[r²SCAN on HSE06 geometries] diamond-cubic Ge (Fd-3m), Sb on Ge's site next to a vacancy of Ge, at the measured lattice, charge -1, spin 1, about C3v symmetry, nucleus: Ge with 4 Ge at 2.45 to 2.46 Å, 4.24 Å from the atom with the most spin, mean of 3 alike (remark: the ground state is unsure; probably depends on the cell's size; the isotropic part lacks core polarization): isotropic component of the germanium-73 hyperfine tensor = -2.43 MHz, ⁷³Ge dipolar hyperfine constant T (A∥ = a_iso + 2T) = -0.71 MHz